{"formula": "wurtzite AlN with Y on 33.3% of the cation sites", "case": "(0001) film at 0% biaxial strain, one quasi-random Al32Y16N48 cell, uniform polarization reversal through the layered hexagonal structure", "xc": "PBEsol", "spontaneous polarization Ps (half the switched charge along c) [μC/cm2]": 104.3}
{"formula": "FE-phase HfO2 (Pca21) with [Y] = 6.25% of cation sites, compensating [V_O] = 1.56% of O sites and the dopants filling consecutive cation c-planes one by one", "case": "stress-free, Hf30Y2O63 cell, uniform polarization reversal through the tetragonal structure", "xc": "r²SCAN", "spontaneous polarization Ps (half the switched charge along c) [μC/cm2]": 48.0}
{"formula": "AlN (wurtzite), Y content 8.33% of cation sites", "case": "(0001) film at -2% biaxial strain, one quasi-random Al44Y4N48 cell, uniform polarization reversal through the layered hexagonal structure", "xc": "PBEsol", "spontaneous polarization Ps (half the switched charge along c) [μC/cm2]": 136.4}
{"formula": "wurtzite AlN with Y on 16.7% of the cation sites, with the dopants confined to every second basal plane", "case": "stress-free, Al40Y8N48 cell, uniform polarization reversal through the layered hexagonal structure", "xc": "r²SCAN", "spontaneous polarization Ps (half the switched charge along c) [μC/cm2]": 121.4}
{"formula": "wurtzite Zn0.67Mg0.33O with aluminum substituted on 8.33% of cation sites and a compensating cation-vacancy concentration of 4.17% of cation sites", "case": "stress-free, one quasi-random Zn26Mg16Al4O48 cell, uniform polarization reversal through the layered hexagonal structure", "xc": "PBEsol", "spontaneous polarization Ps (half the switched charge along c) [μC/cm2]": 75.3}